Crystal & Space group & System & observed & Theory & Result \\
\hline
Zr32C31H & Pm-3m & without spin polarization & - & r2SCAN & atomic volume 13 Å^3/atom \\
alpha-Na2Si2O5 & - & - & formation enthalpy -589.22 kcal/mol (α, 298 K, form stable above 951 K) & r2SCAN & formation energy per atom -2.7 eV per atom \\